First-principles data

Within DFT (LDA), tetragonal PbLa in I41/amd is found to have a density of states within about 0.2 eV of the Fermi level of 0.715 states/eV per atom and a mean Fermi velocity of 5.310 10⁵ m/s.